DFT results

formula & system & method & remark & result \\
\hline
the reaction HCOOH* → CHOH* + O* on Mo(110) precovered with 1.7 PhEt per nm² & 1.75 nm² cell, PhEt: ethylbenzene & RPBE//rev-vdW-DF2 & not checked against measurements; the search may have missed a lower arrangement of the layer & ΔE of reaction with adsorbates at infinite separation -1.19 eV \\
Cl_O in low-density a-InGaZnO$_4$ (5.24 g/cm³) & charge +1, as a chloride ion, with Cl bonded to Zn at 2.39 Å, Zn at 2.54 Å, In at 2.55 Å & DFT-r2SCAN & a learned potential made the glass & highest local vibrational mode frequency of the defect (harmonic, frozen host) 261 cm^-1; QTAIM charge of that Cl atom -0.62 e \\
zinc-blende SiC & Si-site Rh (Rh$_{Si}$), minimum-energy configuration at every charge state & DFT-HSE06 & not checked against measurements & shift of the defect formation energy on -1.5% hydrostatic volume change, q = +1, Fermi level pinned at the valence band maximum 91 meV; shift of the defect formation energy on +1.5% hydrostatic volume change, q = +1, Fermi level pinned at the valence band maximum -87 meV; formation energy shift for q = +1 at E$_F$ = E$_V$ under -2% in-plane biaxial strain on (001), energetically preferred orientation 242 meV; formation energy shift for q = +1 at E$_F$ = E$_V$ under +2% in-plane biaxial strain on (001), energetically preferred orientation -7 meV; change in defect formation energy at -1% strain under uniaxial stress along [110] for charge state +1, most favorable orientation, Fermi level at the VBM 110 meV; change in defect formation energy at +1% strain under uniaxial stress along [110] for charge state +1, most favorable orientation, Fermi level at the VBM -2 meV \\
the gas-phase reaction HfCpCl3 + Si(OH)(CH3)(OSiH3)2 → Hf(OSi(CH3)(OSiH3)2)CpCl2 + HCl & second reactant: a molecular model of a silanol beside a methyl; surface modeled: a low-k organosilicate & PBE0-D3(BJ)//ωB97X-D3(BJ) & not checked against measurements & ΔH$_{rxn}$ at 298 K -8.9 kJ/mol \\